Crystal  Case  Theory  Remark  ¹¹⁵In quadrupole coupling C_Q (eQV_zz/h) [MHz]  Electric-field-gradient (EFG) asymmetry η
low-density amorphous InGaZnO₄ (5.53 g/cm³)  In atom (bonded to 6 O at 2.05 to 2.46 Å), pristine, quenched model 6  DFT-r2SCAN  such values missed their lab check, which had only other elements; a learned potential made the glass  171  0.76